DFT results

We ran optB86b-vdW on Zr3C2N (I4/mmm) and found that its electronic density of states near the Fermi level (within about 0.2 eV) is 0.229 states/eV per atom.
We ran r2SCAN+SOC on MgRh2Ta (I4/mmm, #139) and found that its electronic density of states near the Fermi level (within about 0.2 eV) is 0.364 states/eV per atom and its ⟨v_F⟩ is 5.315 10⁵ m/s.
When ZrAgIn2 (P4/mmm) is calculated with rev-vdW-DF2, the electronic density of states near the Fermi level (within about 0.2 eV) is 0.383 states/eV per atom and the ⟨v_F⟩ is 5.810 10⁵ m/s.
We ran BLYP+SOC on BO6RuSr2 (Fm-3m, #225) (remark: not the ground state) and found that its electronic density of states near the Fermi level (within about 0.2 eV) is 0.437 states/eV per atom, its largest single-site spin moment (m_max) is 1.070 μ_B and its maximum absolute site-resolved orbital moment m_orb is 0.016 μ_B.
When AgGaHf (P-6m2, #187) is calculated with GGA-PBEsol, the electronic density of states near the Fermi level (within about 0.2 eV) is 0.552 states/eV per atom, the ⟨v_F⟩ is 4.621 10⁵ m/s, the Voigt–Reuss–Hill shear modulus is 65.34 GPa, the polycrystalline Young's modulus (Hill) is 168.1 GPa, the C11 is 234.1 GPa and the C12 is 94.61 GPa.
When GaMnPt2 (P4/mmm, #123) is calculated with PBEsol+SOC (remark: not the ground state), the electronic density of states near the Fermi level (within about 0.2 eV) is 0.310 states/eV per atom, the largest single-site spin moment (m_max) is 3.690 μ_B and the maximum absolute site-resolved orbital moment m_orb is 0.042 μ_B.
When Hf2N (I41/amd) is calculated with DFT-LDA, the electronic density of states near the Fermi level (within about 0.2 eV) is 0.429 states/eV per atom.
When C3Si2Ta (I-4m2, #119) is calculated with GGA-PBEsol, the electronic density of states near the Fermi level (within about 0.2 eV) is 0.357 states/eV per atom, the Voigt–Reuss–Hill shear modulus is 81.00 GPa, the polycrystalline Young's modulus (Hill) is 215.5 GPa, the C11 is 395.5 GPa, the C12 is 77.25 GPa and the C13 is 159.8 GPa.
We ran AM05 on GaSbNP (P3m1) and found that its electronic density of states near the Fermi level (within about 0.2 eV) is 0.350 states/eV per atom.
When B3InN2Sb2 (P-4m2, #115) is calculated with r2SCAN+SOC, the electronic density of states near the Fermi level (within about 0.2 eV) is 0.135 states/eV per atom.
When CSiTa2 (Imm2, #44) (on the lattice of W2SiC) is calculated with r²SCAN, the electronic density of states near the Fermi level (within about 0.2 eV) is 0.282 states/eV per atom and the ⟨v_F⟩ is 3.719 10⁵ m/s.
When TaPt8 (I4/mmm) (+1.6% uniaxial strain along [100]) is calculated with GGA-PBEsol, the electronic density of states near the Fermi level (within about 0.2 eV) is 0.850 states/eV per atom, the energy relative to the unstrained structure is 2.784 meV atom⁻¹ and the longitudinal stress in uniaxial tension (+) or compression (−) is 3.590 GPa.
When CuAg (P-3m1) is calculated with DFT-LDA, the electronic density of states near the Fermi level (within about 0.2 eV) is 0.302 states/eV per atom.
When AlCr (Pm-3m, #221) is calculated with GGA-PBEsol (remark: not the ground state), the electronic density of states near the Fermi level (within about 0.2 eV) is 0.529 states/eV per atom, the ⟨v_F⟩ is 3.773 10⁵ m/s, the spin polarization around the Fermi energy is -22.63 % and the largest single-site spin moment (m_max) is 2.295 μ_B.
When GeSe2 (P6_3mc, #186) (-4.5% biaxial strain in the (0001) plane) is calculated with DFT-LDA, the electronic density of states near the Fermi level (within about 0.2 eV) is 0.322 states/eV per atom, the energy relative to the unstrained structure is 32.60 meV atom⁻¹ and the mean biaxial stress (tension positive) is -6.199 GPa.
We ran r2SCAN+rVV10 on Bi2Cd2Mg (P-3m1, #164) and found that its electronic density of states near the Fermi level (within about 0.2 eV) is 0.226 states/eV per atom.
We ran N12-SX on Cd2Ir (Fm-3m, #225) and found that its electronic density of states near the Fermi level (within about 0.2 eV) is 0.337 states/eV per atom and its ⟨v_F⟩ is 7.454 10⁵ m/s.
When Mg2Sc (Fd-3m, #227) is calculated with PBEsol+SOC, the electronic density of states near the Fermi level (within about 0.2 eV) is 1.237 states/eV per atom.
When CuRu7 (Fm-3m, #225) is calculated with HSE (remark: doubtful), the electronic density of states near the Fermi level (within about 0.2 eV) is 1.080 states/eV per atom.
When CaCu2Ga2Sc (P-3m1, #164) is calculated with N12, the electronic density of states near the Fermi level (within about 0.2 eV) is 0.466 states/eV per atom.
We ran r2SCAN+rVV10+SOC on ordered W0.75Mo0.25 (Pmm2, #25) (remark: doubtful) and found that its electronic density of states near the Fermi level (within about 0.2 eV) is 0.344 states/eV per atom.
We ran DFT-LDA on InOSn3 (Pm-3m, #221) (-1% biaxial strain in the (001) plane) and found that its electronic density of states near the Fermi level (within about 0.2 eV) is 0.402 states/eV per atom, its energy relative to the unstrained structure is 1.988 meV atom⁻¹ and its mean biaxial stress (tension positive) is -1.383 GPa.
We ran DFT-LDA on Pb2Ge3 (Imma) and found that its electronic density of states near the Fermi level (within about 0.2 eV) is 0.142 states/eV per atom.
We ran WC on AlLaNiZn (R3m, #160) and found that its electronic density of states near the Fermi level (within about 0.2 eV) is 0.830 states/eV per atom and its ⟨v_F⟩ is 3.062 10⁵ m/s.
We ran GGA-PBEsol on AuCu I (+2% uniaxial strain along [100], other dimensions held) and found that its electronic density of states near the Fermi level (within about 0.2 eV) is 0.284 states/eV per atom, its ⟨v_F⟩ is 9.684 10⁵ m/s and its longitudinal stress in uniaxial tension (+) or compression (−) is 3.919 GPa.
We ran r2SCAN+rVV10 on NPdV2 (R-3m, #166) and found that its electronic density of states near the Fermi level (within about 0.2 eV) is 0.820 states/eV per atom and its ⟨v_F⟩ is 3.411 10⁵ m/s.
When BaCaIn2Mg2 (P-3m1, #164) is calculated with optB86b-vdW, the electronic density of states near the Fermi level (within about 0.2 eV) is 0.609 states/eV per atom.
When CuH2Zr2 (I4/mmm, #139) is calculated with HSE (remark: doubtful: it relaxed to a cell whose proportions differ from the given one's by over 8%), the electronic density of states near the Fermi level (within about 0.2 eV) is 0.235 states/eV per atom.
When YHfNb2Ge2 (P4mm) is calculated with BEEF-vdW, the electronic density of states near the Fermi level (within about 0.2 eV) is 0.726 states/eV per atom.
When RhRuSnZn (F-43m, #216) is calculated with r²SCAN, the electronic density of states near the Fermi level (within about 0.2 eV) is 0.286 states/eV per atom and the ⟨v_F⟩ is 7.894 10⁵ m/s.
We ran OFR2 on In3Mg (I4/mmm, #139) and found that its electronic density of states near the Fermi level (within about 0.2 eV) is 0.398 states/eV per atom and its ⟨v_F⟩ is 12.25 10⁵ m/s.
We ran vdW-DF-C09 on InTi (Pmma, #51) (on the lattice of TiAl) and found that its electronic density of states near the Fermi level (within about 0.2 eV) is 0.949 states/eV per atom and its ⟨v_F⟩ is 2.344 10⁵ m/s.